- the gas-phase reaction SnMe3(NHiPr) → SnMe3 + NHiPr: ωB97M-V//PBE0-D3(BJ) (remark: not checked against measurements) bond dissociation enthalpy at 298 K 297.5 kJ mol⁻¹, Gibbs energy change on reaction at 298 K and 1 bar 242 kJ mol⁻¹, Gibbs energy change on reaction at 500 K and 1 bar 202 kJ mol⁻¹, Gibbs energy change on reaction at 700 K and 1 bar 162 kJ mol⁻¹
- gaseous Fe(CO)4⁻, doublet, anion of: tetracarbonyliron: ωB97X-D3(BJ) energy of zero-point vibrations 0.890 eV
- isolated system of one neutral sulfur atom and one neutral ruthenium atom, zero of energy at infinitely separated atoms, lowest electronic state obtained: scalar-relativistic MP2 (remark: not checked against measurements) interaction energy ΔE_int at 0.3 Å 5043.1 eV, interaction energy ΔE_int at 0.35 Å 3515.2 eV, interaction energy ΔE_int at 0.4 Å 2471.1 eV, interaction energy ΔE_int at 0.45 Å 1760.9 eV, interaction energy ΔE_int at 0.5 Å 1290.3 eV, interaction energy ΔE_int at 0.6 Å 740.0 eV
- atomic H adsorbed on Ru(0001) precovered with 1.9 PhEt per nm², 1.59 nm² cell, PhEt: ethylbenzene: RPBE//rev-vdW-DF2 (remark: the same calculation in rev-vdW-DF2 missed its lab check on clean surfaces) formation energy referenced to gas-phase H2 -0.54 eV